Task: estimate the HSE06 on r²SCAN geometries result for a Zn atom (neighbours O at 1.98, 1.98 and 1.99 Å; nearest metal Ga at 2.90 Å; 1.92 Å from the defect) at an O vacancy holding one H (charge 0; as H on metal; the missing O was bonded to 1 Ga and 2 Zn; nearest metals Ga at 1.8 Å, Zn at 1.9 Å, Zn at 2.1 Å, Zn at 3.2 Å and Zn at 3.2 Å) in amorphous In-Ga-Zn oxide (In:Ga:Zn = 1:1:4) (remark: a learned potential made the glass; this form is never the stable one in HSE06).
Answer: s contribution to the local spin moment in the PAW sphere 0.026 electrons, atomic p spin population (PAW sphere) 0.030 electrons and on-site d spin population (PAW sphere) 0.011 electrons

Task: estimate the HSE06 on r²SCAN geometries result for an O atom (neighbours Zn at 1.87 Å (which has 4 O), In at 2.03 Å (4 O), In at 2.09 Å (4 O); 2.02 Å from the defect) at an O vacancy holding one H (charge 0; as H on metal; the missing O was bonded to 3 In and 1 Zn; nearest metals In at 1.8 Å, Zn at 2.2 Å, In at 2.5 Å, In at 2.7 Å and In at 2.8 Å) in a-InGaZnO4 (low density, 5.53 g/cc) (remark: a learned potential made the glass; it may ionize in a larger cell; this form is never the stable one in HSE06).
Answer: s contribution to the local spin moment in the PAW sphere 0.004 electrons and atomic p spin population (PAW sphere) 0.053 electrons

Task: estimate the r2SCAN result for an In atom (neighbours O at 2.05, 2.12, 2.13, 2.13 and 2.32 Å; nearest metal In at 3.35 Å; 3.89 Å from the defect) at an O vacancy holding one H (charge 0; as H on metal; the missing O was bonded to 3 In and 1 Ga; nearest metals Ga at 1.8 Å, In at 2.2 Å, In at 2.4 Å, In at 2.8 Å and Ga at 3.0 Å) in a-InGaO (In:Ga = 1:2) (remark: a learned potential made the glass; this form is never the stable one in HSE06).
Answer: s contribution to the local spin moment in the PAW sphere 0.003 electrons, atomic p spin population (PAW sphere) 0.002 electrons and on-site d spin population (PAW sphere) 0.000 electrons

Task: estimate the HSE06 on r²SCAN geometries result for an O atom (neighbours Ga at 1.81 Å (which has 3 O), Zn at 1.99 Å (4 O), In at 2.10 Å (6 O); 2.8 Å from the defect) at an O vacancy (charge +1; the missing O was bonded to 2 Ga and 1 Zn; nearest metals Ga at 1.5 Å, Ga at 1.8 Å, Zn at 2.0 Å, In at 3.2 Å and Zn at 3.2 Å) in amorphous In-Ga-Zn oxide (In:Ga:Zn = 1:1:2) (remark: a learned potential made the glass; the structure isn't a minimum in HSE06; this form is never the stable one in HSE06).
Answer: s contribution to the local spin moment in the PAW sphere 0.003 electrons and atomic p spin population (PAW sphere) 0.052 electrons